formula	case	functional	remark	nuclear quadrupole coupling constant C_Q of ¹⁷O [MHz]
amorphous InGaZnO4	O atom (bonded to 3 In and 1 Zn; 3.48 Å from the defect) at an O vacancy holding one H (charge -1; as H on metal; the missing O was bonded to 3 In and 1 Ga; nearest metals In at 1.6 Å, In at 1.8 Å, In at 2.2 Å, Zn at 3.5 Å and Ga at 3.6 Å)	HSE06 on r2SCAN geometries	such values missed their lab check; a learned potential made the glass; metals trap two of the electrons, and in HSE06 such forms are almost never as stable as charge +1	1.98